DFT results

1. (101)-oriented alpha-cristobalite SiO<sub>2</sub> with 4.9 Q3 Si-OH surface sites per nm², band of the skeletal bend at N bonded to two C, Hf and Mg (mixed with the Hf-N stretch of N bonded to two C, Hf and Mg; one mode per cell) at the reacting site after the step Mg-O-H* + Hf(NMe2)4 → Mg-O-Hf(NMe2)3* + HNMe2 (earlier: MgCp2 binds at O-H and loses Cp as CpH, then H2O replaces the grafted group's Cp with OH, releasing CpH), cell covering 1.6 square nanometres: r²SCAN+rVV10 (remark: not checked against measurements; the product may have lower forms) surface-normal component of the infrared intensity per cell 1.4 km/mol